Calculated properties

Formula  Symmetry  System  Theory  Remark  Result  measured
CdGeN2 (cadmium germanium nitride)  No. 160  +1% biaxial strain in the (0001) plane  PBE  -  lattice constant a 3.383 Å; lattice constant c 17.32 Å; density 6.186 g/cm³; mean distance to the nearest neighbour 1.953 Å; shortest distance from N to its first shell of neighbours 1.775 Å; longest distance from N to its first shell of neighbours 2.310 Å  -
VReS4  -  sheet, -1% biaxial strain in its plane  HSE06  -  electron affinity 4.3 eV  -
HgPNI2  Amm2  -  PET-OMat-S (machine-learned potential)  doubtful: it includes the strain energy of another functional's geometry  formation energy 0.1 eV/atom  -
NiCuAl2  No. 123  -  PBEsol  -  lattice constant a 2.886 Å; lattice constant c 5.890 Å; density 5.963 g/cm³; mean distance to the nearest neighbour 2.498 Å  -
RuCoAs  No. 129  -  LDA  doubtful  magnetic moment 0.2 μB/atom  -
BaTaPO2  P4/mmm  -  r2SCAN  -  volume 17 Å³/atom  -
tetragonal lead(II) titanate  No. 99  +0.8% biaxial strain in the (001) plane  PW91  -  computed band gap 1.7 eV  -
Na3Cl2Br  P-6m2  -  PBE+D3(BJ)  doubtful: it includes the strain energy of another functional's geometry  formation energy -1.9 eV/atom  -
TiTaSiGe  Pmmn  -1.2% biaxial strain in the (100) plane  PBE  -  volume 16 Å³/atom  -
CdZnTe2  No. 115  +1.6% uniaxial strain along [001], other dimensions held  HSE06@PBE  -  computed smallest direct gap 1.369 eV  -
InAlPSb  Pmm2  -  PBE  -  formation energy -0.2 eV/atom  -
GeSiN2O  No. 8  -2% uniaxial strain along [100]  PBE  -  electron effective mass 0.45 m_e  -
BaAl2TiO6  No. 155  -  rigid-ion Morse (force field)  -  volume 11 Å³/atom  -
Bi2RuFeO6  No. 146  +3% uniaxial strain along [0001], other dimensions held  PBE  -  density of states within about 0.2 eV of the Fermi level 0.682 states/eV per atom; spin polarisation near the Fermi level 43.50 %; largest spin moment on one atom 3.491 μB; energy relative to the unstrained cell 2.800 meV/atom; uniaxial stress, positive in tension 2.696 GPa  -
Sn3GeO8  No. 65  -1% uniaxial strain along [001]  HSE06@PBE  -  computed band gap 2.4 eV  -
Cd2AsCl  -  sheet  PET-OMat-S (machine-learned potential)  without LO-TO splitting  highest zone-center phonon 210 cm-1  -
MgCdSSe  No. 160  -2.4% uniaxial strain along [0001]  HSE06@PBE  -  computed smallest direct gap 2.534 eV  -
MgLu2O4  No. 139  at 4.5 GPa  PBE  -  computed band gap 3.2 eV  -
TiNbO4  No. 65  -  PET-OMat-S (machine-learned potential)  without LO-TO splitting  highest zone-center phonon 635 cm-1  -
Pb2HfNbO6  No. 123  -  MACE-MPA-0 (machine-learned potential)  -  volume 14 Å³/atom  -
Ga3NPAs  No. 156  -  SevenNet-l3i5 (machine-learned potential)  -  volume 19 Å³/atom  -
GaP (gallium monophosphide)  No. 166  -  PBE0@PBE  -  computed band gap 2.1 eV  GaP (F-43m): band gap 2.25 eV (p-type)
stannite AZTS  -  +0.8% biaxial strain in the (100) plane  HSE06@PBE  -  computed smallest direct gap 1.204 eV  -
BAlP2  P3m1  -  GW (G0W0@PBEsol)  -  computed band gap 1.2 eV  -
Ge4S5TeSe2  Cm  -  PET-MAD-S 1.6 (machine-learned potential)  -  formation energy -0.2 eV/atom  -
Ba3ZrSn2O9  P4/mmm  -  MACE-MPA-0 (machine-learned potential)  -  shear modulus (Hill average) 82.36 GPa; Young's modulus (Hill average) 205.9 GPa; elastic constant C11 254.0 GPa; elastic constant C12 76.47 GPa; elastic constant C13 78.71 GPa; elastic constant C33 259.2 GPa  -
Na2Sn2O3  No. 166  -  SevenNet-0 (machine-learned potential)  -  lowest optical phonon at the zone centre (negative if imaginary) -154.3 cm⁻¹  -
Ga7AlN8  No. 115  -  PBEsol  -  static dielectric constant 10  -
Cs2MnS2  No. 72  -  r2SCANh  -  magnetic moment 1.0 μB/atom  -
GeBi2Se2Te2  -  sheet, -2% uniaxial strain in its plane, at right angles to a shortest lattice vector  PBE  doubtful  ionization potential 4.4 eV  -
Ga6AlN7  No. 12  +0.5% biaxial strain in the (100) plane  SevenNet-l3i5 (machine-learned potential)  -  volume 10 Å³/atom  -
HfFe6Ga6  No. 71  -  LAK  -  density of states within about 0.4 eV of the Fermi level 0.375 states/eV per atom; spin polarisation near the Fermi level 6.71 %; largest spin moment on one atom 2.518 μB  -